Calculated properties

Q: What does ωB97M-V//ωB97X-D3(BJ) give for loss of Cl⁻ from gaseous RuCl(CO)3⁻ to give Ru(CO)3 (remark: not checked against measurements; unsure, as CCSD(T) disagrees)?
A: The ΔE_diss(0 K) is 2.64 eV.

Task: estimate the harmonic transition-state theory on optB88-vdW//rev-vdW-DF2 result for the reaction IrCl(CO)3* + Si* → Ir(CO)3* + SiCl* on Ir(111) (remark: the same calculation in rev-vdW-DF2 missed its lab check on barriers).
Answer: log10 k_fwd (s⁻¹ per site, unit coverages) at 200 °C 9.3, log10 k_fwd (s⁻¹ per site, unit coverages) at 300 °C 9.9, log10 k_fwd (s⁻¹ per site, unit coverages) at 400 °C 10.4 and common logarithm of the rate constant of the back reaction in s⁻¹ per site, at 300 °C and unit coverages 2.9

Task: estimate the optB88-vdW//r2SCAN+rVV10 result for the reaction [C2H3O2]* + Hf(OiPr)4 → OiPr* + [C2H3O2]Hf(OiPr)3 (Hf(OiPr)4 = tetraisopropoxohafnium) at a full inhibitor layer of acetic acid (bound by AcOH + NH2* → C2H3O2* + NH3; 4.3 per nm²), less one molecule per cell, on amorphous Si3N4 with 4.3 NH2 and 4.3 NH per nm² (1.16 nm² cell) (remark: not checked against measurements; crowded by its periodic images; from a constrained structure, not a true saddle; its edge-sharing tetrahedra may be unusually reactive; one patch of a glass that a learned potential made; the slab has a lower form).
Answer: activation barrier from the adsorbed state 1.97 eV

Q: What does DFT (PBEsol) give for Hf2PbC MAX phase (remark: not checked against measurements)?
A: The ballistic conductance per unit area across the (0001) plane is 0.283 ×10¹⁵ S/m², the ballistic conductance per unit area across the (10-10) plane is 0.656 ×10¹⁵ S/m², the ballistic conductance per unit area across the (11-20) plane is 0.658 ×10¹⁵ S/m², the ballistic conductance per unit area across the (10-11) plane is 0.650 ×10¹⁵ S/m² and the average Sharvin conductance per unit area over all plane orientations is 0.564 ×10¹⁵ S/m².